Simulation summary

When BaSe$_2$Te (space group Cc, No. 9) is calculated with LDA, the lowest optical phonon frequency at Γ (imaginary shown as negative) is 22.91 cm^-1.